| formula | case | method | remark | reacting Hf···I separation at the transition state [angstrom] | reacting I···Ru separation at the transition state [angstrom] |
|---|---|---|---|---|---|
| bare Ru(0001) | reaction HfI4 → HfI3* + I* at a full inhibitor layer of pyridine (bound by pyridine → pyridine*; 2.5 per nm²), less one molecule per cell,, 1.57 nm² cell | r²SCAN+rVV10 | other bonds change too; the inhibitors move aside, over an unknown barrier | 3.71 | 2.75 |